ScSi3N5 (space group P2_1/m) by DFT (r2SCAN) => heat of formation -1.41 eV/atom
BaMg2Te3 (space group Cc) by DFT (r2SCAN) => heat of formation -1.38 eV/atom
Cu2GaAlS4 (space group I-4) by DFT (r2SCAN) => heat of formation -0.84 eV/atom
Mg2WSe4 (space group P2_1/m) by r²SCAN+rVV10 => heat of formation -1.01 eV/atom